DFT results

With r2SCAN+D3(BJ), we obtain for a neutral Se-site vacancy (site 5 of 5) in Hf3Sn2Se5Te5 (space group P1, triclinic) (30 atoms/cell) a mean radial shift ⟨Δr⟩ of the defect's first neighbours (negative if inward) of 0.358 Å and a maximum host-atom displacement of 0.451 Å.